Formula; Symmetry; System; Functional; Remark; Result
amorphous SiBCN with 8 at.% H (Si28B24N54C8H10 model); -; one He atom, transition state at the bottleneck of one simulation cell, in a ring of 8 Si, 3 B and 11 N atoms, centered 1.95 Å from the nearest atom of the unperturbed glass, shortest contact He–H 1.99 Å; r2SCAN+rVV10; the glass is a bond-switching model; "highest harmonic eigenfrequency of the guest with the glass immobilised 450 cm-1; harmonic vibrational frequency of the guest's 2nd highest mode with the glass atoms frozen 270 cm-1"
HfF4(100) slab; -; reaction Hf* + 4 F* + 2 Si(CH3)3(OCH3)(g) → Hf vacancy + HfF2(OCH3)2(g) + 2 SiF(CH3)3(g) at a top Hf atom (originally bonded to 6 F), 1.52 nm² surface cell; r2SCAN+rVV10; this method missed its lab check on which materials etch; total reaction energy per atom removed 3.36 eV
the gas-phase reaction Si(CH3)3(N(CH3)2) + SiH(OSiH3)3 → SiH(CH3)3 + Si(OSiH3)3(N(CH3)2); -; "second reactant: a molecular model of a hydride; surface modeled: silica"; ωB97M-V//ωB97X-D3(BJ); -; "Eckart transmission coefficient for the highest-energy transition state at 100 °C 1; Eckart transmission coefficient for the highest-energy transition state at 200 °C 1; Eckart transmission coefficient for the highest-energy transition state at 300 °C 1; Eckart transmission coefficient for the highest-energy transition state at 400 °C 1"
hydroxylated α-cristobalite SiO2(101) (single silanols, 4.9 OH/nm²); -; band of the O-H stretch of OH bonded to Si (3 modes per cell) at the reacting site before the step O-H* + HfBr4 → O-HfBr3* + HBr, cell area 1.6 nm²; rev-vdW-DF2; -; avg. bond length (stretching bonds) 0.976 Å
gas-phase reaction Ni(C5Me5)2 → Ni(C5Me5) + C5Me5; -; -; a collision-limit estimate on ωB97M-V//PBE0-D3(BJ); "not checked against measurements; a ground state's spin is unsure"; "log10 of an upper bound on the high-pressure rate constant in s⁻¹ at 200 °C -16.7; log10 of an upper bound on the high-pressure rate constant in s⁻¹ at 300 °C -9.9; log10 of an upper bound on the high-pressure rate constant in s⁻¹ at 400 °C -5.2"
gas-phase dissociative ionization e⁻ + La(OMe) → La⁺ + OCH3 + 2 e⁻; -; -; r2SCAN-D4//ωB97X-D3(BJ); "not checked against measurements; an atom's spin-orbit lowering may be too small"; 0 K thermochemical limit for the reaction 10.19 eV
initially bare Si0.5Ge0.5(100), with buckled dimers (p(2×2)), after adsorbing 3.3 HCl per nm²; -; 1.23 nm² surface cell; r2SCAN+rVV10; one random arrangement of the alloy; "average Bader charge, before surface modification, on surface Si atoms that receive 1 added Cl 0.03 e; Q_Bader (mean, after modification) of surface Si bonded to 1 added Cl 0.85 e; mean bond length before surface modification of the Si–Ge and Si–Si backbonds that stay unbroken (surface Si that binds 1 of the added Cl atoms) 2.382 Å; bond distance averaged over the intact back bonds from surface Si carrying 1 added Cl to its Ge and Si neighbors, after modification 2.400 Å"
the gas-phase reaction ZnMe(OH) → Zn(OH) + Me; -; -; a collision-limit estimate on PBE0-D3(BJ); not checked against measurements; "log10 of an upper bound on the high-pressure rate constant in s⁻¹ at 200 °C -16.5; log10 of an upper bound on the high-pressure rate constant in s⁻¹ at 300 °C -10.6; log10 of an upper bound on the high-pressure rate constant in s⁻¹ at 400 °C -6.4"
electron-impact dissociative attachment of HfH3 gas forming HfH2 and H⁻; -; -; ωB97M-V//ωB97X-D3(BJ); "not checked against measurements; spin-contaminated"; 0 K thermochemical limit for the reaction 2.38 eV
amorphous InGaZnO4 with a low mass density of 5.53 g cm⁻³; -; O atom (bonded to 1 In and 3 Ga at 1.88 to 2.62 Å), quenched sample no. 7, free of defects; LAK on r2SCAN geometries; "such values missed their lab check; a learned potential made the glass; the sign means little, as η is near 1"; ¹⁷O quadrupole coupling C_Q (eQV_zz/h) -3.47 MHz
a-HfO2 (6.7 OH/nm²); -; "reaction O-H* + MoCl5 → O-MoCl4* + HCl at a full inhibitor layer of bis(dimethylamino)dimethylsilane (bound by SiMe2(NMe2)2 + H* → SiC4H12N* + C2H7N; 1.7 per nm²), 1.19 nm² supercell, gas pressure 10 Pa"; transition-state theory on HSE06-D3(BJ)//r2SCAN+rVV10; "not checked against measurements; from a constrained structure, not a true saddle; includes a rearrangement of the surface; its electronic state is in doubt; one patch of a glass that a learned potential made; with estimated vibrations"; "log10(r_net / s⁻¹) per site at 250 °C, competing reactions neglected 3.0; log10(r_net / s⁻¹) per site at 400 °C, competing reactions neglected 1.9; log10(r_net / s⁻¹) per site at 550 °C, competing reactions neglected 1.2"
reaction Mo(PhMe)2* + O* → Mo(PhMe)* + cyclo[C(CH3)(O)CHCHCHCHCH]* on Mo(110); -; -; harmonic transition-state theory on optB88-vdW//rev-vdW-DF2; "the same calculation in rev-vdW-DF2 missed its lab check on barriers; the path may rise further; only an estimate, as no saddle converged"; "common logarithm of the rate constant of the forward reaction in s⁻¹ per site, at 200 °C and unit coverages -0.9; common logarithm of the rate constant of the forward reaction in s⁻¹ per site, at 300 °C and unit coverages 1.3; common logarithm of the rate constant of the forward reaction in s⁻¹ per site, at 400 °C and unit coverages 2.8; base-10 logarithm of the per-site reverse rate constant in s⁻¹ at 300 °C and unit coverages -9.7"
MoO2(NH3) bound to the (001) face of β-Mo2N terminated by both molybdenum and nitrogen; -; -; rev-vdW-DF2; -; "Bader net charge Q_ads -0.82 e; adsorption-induced work function change at a coverage of one adsorbate per 1.08 nm² -0.82 eV; highest harmonic vibrational frequency of the adsorbate 3480 cm-1"
SiH3Cl(ads) on W(110); -; -; RPBE//rev-vdW-DF2; "the same calculation in rev-vdW-DF2 missed its lab check; some starts fell apart, so it may be short-lived"; "chemisorption or physisorption energy (negative if bound) -2.07 eV; E_f [SiH4(g)/HCl(g)/H2(g) reference] -2.75 eV"
hydroxyl-covered MgO(111) bearing 13.1 bridge-bonded OH per nm²; -; "surface O atom (bonded to 3 Mg, and to Mg of the adsorbate; level with the adsorbate-free surface's top heavy atom) beside the adsorbed product of the step O-Mg(C5H5)* + H2O → O-Mg(OH)* + CpH (earlier: MgCp2 binds at O-H and loses Cp as CpH), θ = 1.09 nm⁻²"; r2SCAN ΔSCF on r2SCAN+rVV10 geometries; "its lab check passed, but had no case like this; the product may have lower forms"; "O 1s XPS binding energy referred to the vacuum level of the surface before adsorption and calibrated to a single measured peak 531.50 eV; ΔEB(O 1s) relative to the substrate line -0.73 eV; initial-state part of BE(O 1s) − BE(substrate O 1s) -0.87 eV; final-state (screening) contribution to the O 1s binding energy shift from the substrate line 0.14 eV"
Ti; P63/mmc; Zr on Ti's site at the I2 stacking fault on (0001); r²SCAN; not checked against measurements; E_seg at the site nearest the fault plane, negative for binding -0.104 eV
near-interfacial V_O defect with one H atom added, a-HfO2 on a-InGaZn4O7; -; a-HfO2 side of interface 1, d = 1.0 Å; r²SCAN; "one site in one model; shallow levels aren't counted; the passivant doesn't stay bonded at the defect; includes a wider rearrangement of the stack; its depth differs with its charge"; most stable charge state over the full EF range of the a-InGaZn4O7 bandgap 3 e
Cl/ML-MoS2 at 11.5 Cl per nm²; -; removal of one surface atom as MoCl5(g), 1.40 nm² surface cell; HSE06//r2SCAN+rVV10; "not checked against measurements; a rebuilt layer, which a real surface needn't reach; an upper bound"; ΔE_removal at the most favorable site found, with any ligands drawn from the surface -0.26 eV
beta-Si3N4; P63/m; Ir on Si's site, net spin 1 μB at charge -2 and 0 μB at charge -3, in a metastable form at charge -2; r²SCAN; "the spin is unsure; one vibration describes it poorly; such barriers missed their lab check, and real ones can be far lower"; "classical electron-capture energy barrier from the crossing of the configuration-coordinate curves, initial charge -2 0.10 eV; Marcus activation energy for electron capture by the defect in charge state -2 0.00 eV; activation barrier for capture of a hole at charge -3, Marcus model 1.17 eV"
gas-phase reaction Hf(CH3O)(MeCp)2(CH3) + SiH3OH → Hf(OSiH3)(MeCp)2(CH3) + CH3OH; -; "second reactant: a molecular model of a lone silanol, in its smallest model; surface modeled: silica"; ωB97M-V//ωB97X-D3(BJ); -; "Eckart transmission coefficient for the highest-energy transition state at 100 °C 1; Eckart transmission coefficient for the highest-energy transition state at 200 °C 1; Eckart transmission coefficient for the highest-energy transition state at 300 °C 1; Eckart transmission coefficient for the highest-energy transition state at 400 °C 1"
an O vacancy holding one H in amorphous In-Sn-Zn oxide (In:Sn:Zn = 1:1:1); -; charge -1, with H bonded to In at 1.82 Å, In at 2.31 Å, and 2.55 Å from the nearest O; r²SCAN; "a learned potential made the glass; this method's wavenumbers just missed their lab check"; "wavenumber of the stiffest harmonic H mode 1511 cm-1; QB(H) -0.44 e"
β-gallium(III) oxide; -; Bi_{Ga}, most stable geometry for each charge state; r²SCAN; not checked against measurements; "relaxation volume of the defect with charge 0 17.1 Å3; formation energy sensitivity to equibiaxial tensile strain in the (001) plane for the defect with charge 0, ∂E_form/∂ε -297 meV/%; slope of defect formation energy vs. axial tensile strain, uniaxial stress in the [100] direction, q = 0 -58 meV/%"
extra H atom at an interstitial site near the amorphous HfO2/amorphous In3GaZn2O8 interface; -; d = 3.0 Å from interface 1 into a-In3GaZn2O8, bonding: 1 O (q = +1), 1 Ga + 1 In (q = -1), EF = VBM of a-In3GaZn2O8, reference: molecular H2; HISS; "one site in one model; not checked against measurements"; "E^f (q = +1) -3.42 eV; E^f (q = 0) 2.39 eV; E^f (q = -1) 4.40 eV"
H(ads) on bare Rh(111), atomic adsorption; -; θ = 1.01 nm⁻²; r2SCAN+rVV10; this method missed its lab check; "E_slab+ads − E_slab − E_ads,free -2.95 eV; adsorption energy per half H2 molecule consumed, free H2 as reference -0.61 eV"